orthorhombic LaY2PdPt2Sn3 [#38]; r2SCAN; colour parameter L*: 75; color coordinate a*: 7; CIE 1976 b* coordinate: 1; CIELAB chroma: 8